Within PBEsol ΔSCF on r2SCAN+rVV10 geometries, a surface Rh atom (bonded to 9 Rh, and to Si of the adsorbate; 0.1 Å above the adsorbate-free surface's top heavy atom) beside reacted SiHCl3 (split into Cl2Si (on Rh), H (on Rh) and Cl (on Rh)) on bare Rh(111) (coverage 1.01 per nm²) (remark: its lab check passed, but had no case like this; other products may be lower) is found to have an E$_B$(Rh 3d5/2) (E$_F$ = 0, calibrated to one experimental line) of 306.91 eV and a Rh 3d5/2 relative binding energy (substrate line set to zero) of -0.31 eV.